ZrS2-supported SnSSe layer (S-Sn-Se upward) in AbC AcB registry, sites lettered from the bottom, anions in capitals, strained to a common lattice by HSE06 on r2SCAN+rVV10 geometries (remark: not checked against measurements) → valence band maximum at the Γ point with respect to the top-surface vacuum level -6.490 eV, layer 1 contribution to the VBM (layers counted from the bottom) 0.00 %, layer 2 contribution to the VBM (layers counted from the bottom) 100 %, M-valley conduction band edge Ec relative to the vacuum level on the upper side -4.839 eV, fraction of the CBM probability density in layer 1 from the bottom 3 %, fraction of the CBM probability density in layer 2 from the bottom 97 %
bilayer of GaSe-type GaInS2 (S-Ga-In-S from the bottom) on SnS2 in AbC BccB stacking, sites lettered from the bottom, anions in capitals, strained to a common lattice by rev-vdW-DF2 with spin-orbit coupling (remark: not checked against measurements) → highest valence-band energy minus the top-side vacuum energy, at 0.28 of the way from the Γ point to the K point -6.677 eV, layer 1 contribution to the VBM (layers counted from the bottom) 11 %, layer 2 contribution to the VBM (layers counted from the bottom) 89 %, M-valley conduction band edge Ec relative to the vacuum level on the upper side -5.809 eV, fraction of the CBM probability density in layer 1 from the bottom 97 %, fraction of the CBM probability density in layer 2 from the bottom 3 %
4L GaS (AbbA/CaaC/AbbA/BaaB), sites lettered from the bottom, anions in capitals by r2SCAN+rVV10 (remark: not checked against measurements) → highest valence-band energy minus the top-side vacuum energy, at 0.03 of the way from the Γ point to the K point -5.972 eV, layer 1 contribution to the VBM (layers counted from the bottom) 14 %, layer 2 contribution to the VBM (layers counted from the bottom) 37 %, layer 3 contribution to the VBM (layers counted from the bottom) 36 %, layer 4 contribution to the VBM (layers counted from the bottom) 13 %, M-valley conduction band edge Ec relative to the vacuum level on the upper side -3.892 eV
antiparallel AbC BaaB stacking of a GaSe-prototype AlS layer on a HfS2 layer, sites lettered from the bottom, anions in capitals, strained to a common lattice by rev-vdW-DF2 (remark: not checked against measurements) → VB edge position relative to E_vac on the upper side -6.307 eV, E_CBM w.r.t. the vacuum above the top surface -5.377 eV
AbA–BcB–CaC–BcB–CaC–AbA-stacked 6-layer WSe2 slab, sites lettered from the bottom, anions in capitals by r2SCAN+rVV10 (remark: not checked against measurements) → valence band maximum at the Γ point with respect to the top-surface vacuum level -5.121 eV, layer 1 contribution to the VBM (layers counted from the bottom) 1 %, layer 2 contribution to the VBM (layers counted from the bottom) 11 %, layer 3 contribution to the VBM (layers counted from the bottom) 26 %, layer 4 contribution to the VBM (layers counted from the bottom) 30 %, layer 5 contribution to the VBM (layers counted from the bottom) 25 %
bilayer of HfSSe (S-Hf-Se from the bottom) on HfSSe (Se-Hf-S from the bottom) in AcB AcB stacking, sites lettered from the bottom, anions in capitals by HSE06 on r2SCAN+rVV10 geometries (remark: not checked against measurements) → valence band maximum at the Γ point with respect to the top-surface vacuum level -6.355 eV, layer 1 contribution to the VBM (layers counted from the bottom) 50 %, layer 2 contribution to the VBM (layers counted from the bottom) 50 %, M-valley conduction band edge Ec relative to the vacuum level on the upper side -4.878 eV, fraction of the CBM probability density in layer 1 from the bottom 50 %, fraction of the CBM probability density in layer 2 from the bottom 50 %
ZrSe2-supported ZrSSe layer (Se-Zr-S upward) in AbC BaC registry, sites lettered from the bottom, anions in capitals, strained to a common lattice by HSE06 on r2SCAN+rVV10 geometries (remark: not checked against measurements) → valence band maximum at the Γ point with respect to the top-surface vacuum level -6.091 eV, layer 1 contribution to the VBM (layers counted from the bottom) 99 %, layer 2 contribution to the VBM (layers counted from the bottom) 1 %, M-valley conduction band edge Ec relative to the vacuum level on the upper side -5.014 eV, fraction of the CBM probability density in layer 1 from the bottom 98 %, fraction of the CBM probability density in layer 2 from the bottom 2 %
SnS2-supported SnSSe layer (S-Sn-Se upward) in AbC AcB registry, sites lettered from the bottom, anions in capitals, strained to a common lattice by LDA (remark: not checked against measurements) → VB edge position relative to E_vac on the upper side -6.009 eV, E_CBM w.r.t. the vacuum above the top surface -5.345 eV
bilayer of GaSe-type Ga2SSe (S-Ga-Ga-Se from the bottom) on GaS in AbbA CaaC stacking, sites lettered from the bottom, anions in capitals, strained to a common lattice by rev-vdW-DF2 with spin-orbit coupling (remark: not checked against measurements) → highest valence-band energy minus the top-side vacuum energy, at 0.14 of the way from the Γ point to the K point -5.809 eV, layer 1 contribution to the VBM (layers counted from the bottom) 50 %, layer 2 contribution to the VBM (layers counted from the bottom) 50 %, zone-center conduction-band minimum (CBM) measured from the upper-surface vacuum level -3.988 eV, fraction of the CBM probability density in layer 1 from the bottom 70 %, fraction of the CBM probability density in layer 2 from the bottom 30 %
bilayer of GaSe-type GaInS2 (S-Ga-In-S from the bottom) on HfSe2 in AbC AbbA stacking, sites lettered from the bottom, anions in capitals, strained to a common lattice by rev-vdW-DF2 with spin-orbit coupling (remark: not checked against measurements) → valence band maximum at the Γ point with respect to the top-surface vacuum level -5.827 eV, layer 1 contribution to the VBM (layers counted from the bottom) 100 %, layer 2 contribution to the VBM (layers counted from the bottom) 0.00 %, M-valley conduction band edge Ec relative to the vacuum level on the upper side -5.530 eV, fraction of the CBM probability density in layer 1 from the bottom 98 %, fraction of the CBM probability density in layer 2 from the bottom 2 %
bilayer of BiTeBr (Te-Bi-Br from the bottom) in AbC AbC stacking, sites lettered from the bottom, anions in capitals by HSE06 on r2SCAN+rVV10 geometries (remark: not checked against measurements) → highest valence-band energy minus the top-side vacuum energy, at 0.24 of the way from the Γ point to the K point -7.005 eV, layer 1 contribution to the VBM (layers counted from the bottom) 4 %, layer 2 contribution to the VBM (layers counted from the bottom) 96 %, zone-center conduction-band minimum (CBM) measured from the upper-surface vacuum level -5.574 eV, fraction of the CBM probability density in layer 1 from the bottom 94 %, fraction of the CBM probability density in layer 2 from the bottom 6 %
a bilayer of GaSe-type GaInSe2 (Se-Ga-In-Se from the bottom) in AbbA CaaC stacking, sites lettered from the bottom, anions in capitals by rev-vdW-DF2 (remark: not checked against measurements) → VB edge position relative to E_vac on the upper side -5.948 eV, E_CBM w.r.t. the vacuum above the top surface -5.021 eV
bilayer of WSiGeN4 (N-Si-N-W-N-Ge-N from the bottom) in AbBcBbA CaAbAaC stacking, sites lettered from the bottom, anions in capitals by r2SCAN+rVV10 (remark: not checked against measurements) → valence band maximum at the Γ point with respect to the top-surface vacuum level -5.554 eV, layer 1 contribution to the VBM (layers counted from the bottom) 2 %, layer 2 contribution to the VBM (layers counted from the bottom) 98 %, conduction band edge at K with respect to the vacuum level above the slab -4.394 eV, fraction of the CBM probability density in layer 1 from the bottom 100 %, fraction of the CBM probability density in layer 2 from the bottom 0.00 %